Compound & Space group & Method & Cell volume per atom [A^3/atom] \\
\hline
MnBaP$_{2}$S$_{8}$ & P$\bar{3}$, trigonal & MACE-MPA-0 (machine-learned potential) & 22.1 \\
LaY$_{3}$O$_{6}$ & R$\bar{3}$, rhombohedral & DFT-r2SCAN & 15.8 \\